{"formula": "As3Cd2GePSi", "sg": "P1, No. 1", "xc": "DFT (r2SCAN)", "electron effective mass [m₀]": 0.07}
{"formula": "AlAuBr3Cl", "sg": "P1, No. 1", "xc": "rVV10", "electron effective mass [m₀]": 0.37}
{"formula": "Ba2Mg4STe5", "sg": "C2, No. 5", "xc": "DFT (r2SCAN)", "electron effective mass [m₀]": 0.40}
{"formula": "Mg6Cd2Zn4Te9S3", "sg": "Pm", "xc": "DFT (r2SCAN)", "electron effective mass [m₀]": 0.18}
{"formula": "Li2YLuF8", "sg": "I-4", "xc": "WC", "electron effective mass [m₀]": 0.58}
{"formula": "Cl6HgPdTl2", "sg": "C2/m, No. 12", "xc": "DFT (r2SCAN)", "remark": "doubtful", "electron effective mass [m₀]": 1.72}
{"formula": "GeS4Se4SiSn2", "sg": "P1, No. 1", "xc": "BEEF-vdW", "electron effective mass [m₀]": 0.55}
{"formula": "InAl3P2Sb2", "sg": "Cm", "xc": "rSCAN", "electron effective mass [m₀]": 0.14}
{"formula": "CdGaNO2Zn", "sg": "P2_1, No. 4", "xc": "DFT (PBEsol)", "electron effective mass [m₀]": 0.10}
{"formula": "HgGe2S2", "sg": "R-3m", "xc": "optB88-vdW", "electron effective mass [m₀]": 0.30}
{"formula": "Hg2Mg3Se5", "sg": "I-4m2, No. 119", "xc": "DFT (r2SCAN)", "electron effective mass [m₀]": 0.15}
{"formula": "Ca3Hf2N6Sn", "sg": "C2/m, No. 12", "xc": "DFT (PBEsol)", "electron effective mass [m₀]": 0.36}
{"formula": "GeSSe3Zr", "sg": "Cmc2_1, No. 36", "xc": "SG4", "electron effective mass [m₀]": 0.47}
{"formula": "Br4Sb4Se3Te", "sg": "P3m1, No. 156", "xc": "r²SCAN+D3(BJ)", "remark": "doubtful: two programs disagree under rVV10", "electron effective mass [m₀]": 0.31}
{"formula": "GaInSe2", "sg": "Pmma, No. 51", "xc": "OFR2", "electron effective mass [m₀]": 0.13}
{"formula": "GeMgN2", "sg": "P2_1/c, No. 14", "xc": "r²SCAN-L", "electron effective mass [m₀]": 0.27}